Within RPBE, the H atom at the [1-210]-axis symmetric tilt grain boundary on the (10-11) plane of hcp Ru (A = 0.66 nm² per solute) (remark: the same calculation in r2SCAN missed its lab check) is found to have a segregation energy from an interstitial site in bulk Ru (negative if bound) (most stable site) of -0.06 eV.